First-principles data

hexagonal antiperovskite LiBa₃N, neutral Li vacancy (V_Li), 30-atom supercell; r2SCAN+rVV10; near-Fermi-level density of states (DOS, window half-width ≈ 0.4 eV): 0.756 states/eV per atom